Computed values

the reaction CHCHCHCHC* + O* → CCHCHCHC* + OH* on Ru(10-11) by rev-vdW-DF2 (remark: not checked against measurements) → reaction energy with each species adsorbed separately 0.29 eV